[HSE] tetragonal BaTiO3, substitutional Al impurity at the Ba site (remark: the perfect host is probably unstable at 0 K; the host's gap is unsure; this method missed its lab check): (+/0) thermodynamic transition level above the valence band edge = 3.33 eV, donor ionization energy (+/0) = 0.04 eV
[HSE06-D3(BJ)//r²SCAN+rVV10] H-terminated Si(100)-(2×1), one H per dimer atom, etch step (*Si)SiCl3 + HCl(g) → *SiH + SiCl4(g) (HCl breaking the last Si-Si back bond; once the site has reacted with 2 HCl), in-plane supercell area: 1.18 nm2 (remark: r2SCAN+rVV10 missed its lab check on barriers; a lower path may exist; other bonds change too): activation energy E_a, referenced to the adsorbed state = 2.32 eV, ΔE_TS (relative to the separated reactants) = 2.12 eV, reverse activation barrier relative to the adsorbed products = 1.60 eV
[rev-vdW-DF2] the reaction Co(Me-amd)* → Co(CH3NC(CH3)NCH2)* + H* on Co/Si-terminated CoSi(100), Me-amd: N,N'-dimethylacetamidinate (remark: this method missed its lab check; the barrier may be too low, as DFT didn't follow the whole path; the top lies below the separated reactants or products): activation energy from the adsorbed reactant = 0.15 eV
[r²SCAN] low-density amorphous structure of InGaZnO4 at 5.53 grams per cubic centimetre, O atom (bonded to 2 In and 1 Zn; 2.95 Å from the defect) at an O vacancy (charge 0; the missing O was bonded to 1 In, 1 Ga and 2 Zn; nearest metals Ga at 1.6 Å, Zn at 1.8 Å, In at 2.2 Å, Zn at 2.6 Å and Ga at 3.5 Å) (remark: not checked against measurements; a learned potential made the glass; with the core hole its sign may differ): O 1s binding energy shift without final-state effects, relative to the O average in the defect-free film = 0.21 eV, O 1s binding energy shift in the initial-state approximation, relative to the same atom without the defect = 0.13 eV